Cu1 In1 S5 Zn3 (#1), V_Cu defect, site 1a: 0 0 0 by r2SCAN with HSE06 band edges → charge-state transition level (0/−) referenced to the VBM 0.14 eV, charge-state transition level (0/−) under the CBM 2.04 eV
SrSnO3 (Imma), Al on Sn's site by r2SCAN with HSE06 band edges (remark: further charges may be stable; The perfect crystal gains by a distortion that a defect or a carrier set off in another calculation, so it is probably unstable at 0 K, and these numbers are for the undistorted form) → charge-state transition level (0/−) referenced to the VBM 1.05 eV, charge-state transition level (0/−) under the CBM 2.42 eV